Simulation summary

formula & system & theory & remark & lowest segregation energy relative to the same kind of site in bulk Al3Sc (negative if bound) [eV] \\
\hline
L1_2-Al3Sc Σ5(210)[001] STGB with interstitial O & with 0.89 solute atoms per square nanometre & RPBE & not checked against measurements & -0.65 \\